First-principles data

When trigonal Co₂Ir [#164] (under 5 GPa pressure) is calculated with DFT (PBEsol) (remark: not the ground state), the density of states within about 0.2 eV of the Fermi energy is 1.314 states/eV per atom, the mean carrier speed at the Fermi energy is 3.201 10⁵ m/s, the DOS spin polarization near EF is -15.29 % and the largest atomic spin magnetic moment is 1.579 μ_B.